Formula  Space group  Functional  Remark  Result
O1 P1 Se2 Y4  P2/m, no. 10  DFT-PBEsol  -  electronic DOS in a window of about ±0.2 eV centered on the Fermi energy 0.374 states/eV per atom
O4 Sn1 V1  Pmn2_1, no. 31  DFT-r2SCAN  without LO-TO splitting  highest Γ-point phonon frequency 760 cm-1